Calculated properties

Zr<sub>2</sub>VIn<sub>3</sub> [R-3m, rhombohedral], constrained to the Zr<sub>2</sub>VAl<sub>3</sub> lattice by WC -> magnetic moment 0.12 μB per atom
MgOF [C2/m] by AFQMC -> cohesive energy 4.517 eV/atom
Pb4HgTeSe4 [I4/m] by PET-OMAD-S (machine-learned potential) -> formation energy -0.40 eV per atom
Ta<sub>2</sub>Ag [I4/mmm, tetragonal] by BEEF-vdW -> volume 18.2 Å³ per atom